Simulation summary

1. zero-bias (short-circuit) capacitor with Ru(0001) contacts on both faces of a P42/nmc Hf0.5Zr0.5O2(100) layer, 8 cation planes thick, ordered alloy, clamped to the polar phase's lattice, pseudocubic indices, fourfold axis in the plane along the polar phase's long axis, hcp Ru strained to fit the film, abrupt single-domain model, at the narrower of its two interfaces: r2SCAN+rVV10 (remark: not checked against measurements; the electrode is strained by up to 5.9%; the film reconstructed here) interfacial O–Ru contact density (O in the film, Ru in the electrode) 10.1 per nm², minimum distance between O in the film and Ru in the electrode 2.00 Å, average O(film)–Ru(electrode) contact distance 2.08 Å, interfacial Zr–Ru contact density (Zr in the film, Ru in the electrode) 15.1 per nm², minimum distance between Zr in the film and Ru in the electrode 2.74 Å, average Zr(film)–Ru(electrode) contact distance 3.34 Å